DFT results

* Bi3Mg4Rb [P4/mmm]: r2SCAN with the gap of HSE06, with independent particles thin-film extinction coefficient (k) at λ = 193 nm 1.92, film refractive index at 193 nm 0.73
* In5IrNa [P4/mmm]: r2SCAN, with independent particles thin-film extinction coefficient (k) at λ = 193 nm 1.84, film refractive index at 193 nm 0.79
* CuY2O4 [Cmce]: r2SCAN+U with the gap of HSE06, with independent particles thin-film extinction coefficient (k) at λ = 193 nm 0.27, film refractive index at 193 nm 2.24
* Fe2PdAl2B2 [Cmmm]: r2SCAN, with independent particles thin-film extinction coefficient (k) at λ = 193 nm 1.94, film refractive index at 193 nm 2.14, thickness for OD 3 at 193 nm 54 nm
* Ca3Ag2In9 [Immm]: r2SCAN, with independent particles thin-film extinction coefficient (k) at λ = 193 nm 1.82, film refractive index at 193 nm 0.55
* In3Co2La9 [P-3m1]: r2SCAN, with independent particles thin-film extinction coefficient (k) at λ = 193 nm 2.08, film refractive index at 193 nm 0.65
* Ga3AuY2 [P3m1]: r2SCAN, with independent particles thin-film extinction coefficient (k) at λ = 193 nm 2.16, film refractive index at 193 nm 1.09, thickness for OD 3 at 193 nm 52 nm
* orthorhombic VGdO3: r2SCAN+U with the gap of HSE06, with independent particles thin-film extinction coefficient (k) at λ = 193 nm 0.47, film refractive index at 193 nm 2.58
* GaLiGe2O6 [C2/c]: r2SCAN+U with the gap of HSE06, with independent particles thin-film extinction coefficient (k) at λ = 193 nm 0.24, film refractive index at 193 nm 2.09
* SnAu2Pd5 [I4/mmm]: r2SCAN+rVV10, with independent particles thin-film extinction coefficient (k) at λ = 193 nm 1.47, film refractive index at 193 nm 1.49, thickness for OD 3 at 193 nm 74 nm
* InMg2N [P6_3/mmc]: r2SCAN, with independent particles thin-film extinction coefficient (k) at λ = 193 nm 1.33, film refractive index at 193 nm 0.82
* Mg3ScY4 [P4/mmm]: r2SCAN, with independent particles thin-film extinction coefficient (k) at λ = 193 nm 2.01, film refractive index at 193 nm 1.14, thickness for OD 3 at 193 nm 56 nm
* Pr2B5 [C2/c]: r2SCAN, with independent particles thin-film extinction coefficient (k) at λ = 193 nm 1.83, film refractive index at 193 nm 1.86, thickness for OD 3 at 193 nm 58 nm
* Sr3MgSi8 [R32]: r2SCAN, with independent particles thin-film extinction coefficient (k) at λ = 193 nm 2.19, film refractive index at 193 nm 0.85
* Rh3Er2Si [R-3m]: r2SCAN, with independent particles thin-film extinction coefficient (k) at λ = 193 nm 2.00, film refractive index at 193 nm 1.65, thickness for OD 3 at 193 nm 54 nm
* Nb4TaC4 [C2/m]: r2SCAN+rVV10, with independent particles thin-film extinction coefficient (k) at λ = 193 nm 2.16, film refractive index at 193 nm 2.19